With r2SCAN meta-GGA, we obtain for Sr4BiO6 (R-3c) (remark: the magnetic order is undecided) a largest atomic moment of 0.13 μB and a magnetisation of 0.06 T.
With r2SCAN+rVV10, we obtain for Ba2O (R-3m, rhombohedral) (remark: the magnetic order is undecided) a largest atomic moment of 0.04 μB, a magnetisation of 0.03 T and a size of the spin polarisation at Fermi level of 38 %.
With r2SCAN+rVV10, we obtain for Ti3Hg3O (Fd-3m, cubic) a largest atomic moment of 0.64 μB, a magnetisation of 0.00 T, a size of the spin polarisation at Fermi level of 0.00 % and a lead of parallel spins over the best other order of -13 meV per magnetic atom.
Calculations on Gd7TmMo12O48 (Cm, monoclinic) with r2SCAN meta-GGA (remark: 4f moments left out; the magnetic order is undecided) yield a largest atomic moment of 6.86 μB, a magnetisation of 0.07 T and a lead of parallel spins over the best other order of 0.0 meV per magnetic atom.
With HSE06 hybrid DFT, we obtain for AgMnF4 (P2_1/c, monoclinic) (remark: the magnetic order is undecided) a largest atomic moment of 3.28 μB and a magnetisation of 0.54 T.
With r2SCAN meta-GGA, we obtain for Ti5VC3 (C2/m, monoclinic) (remark: the magnetic order is undecided) a largest atomic moment of 0.20 μB, a magnetisation of 0.00 T, a size of the spin polarisation at Fermi level of 0.00 % and a lead of parallel spins over the best other order of -2 meV per magnetic atom.
Calculations on La4Mg (I4/mmm, tetragonal) with r2SCAN meta-GGA yield a largest atomic moment of 0.25 μB, a magnetisation of 0.04 T, a size of the spin polarisation at Fermi level of 13 % and a lead of parallel spins over the best other order of 19 meV per magnetic atom.
Calculations on Zn3Sn4VP16O48 (P2, monoclinic) with r2SCAN meta-GGA (remark: the magnetic order is undecided) yield a largest atomic moment of 2.19 μB, a magnetisation of 0.04 T and a lead of parallel spins over the best other order of 0.0 meV per magnetic atom.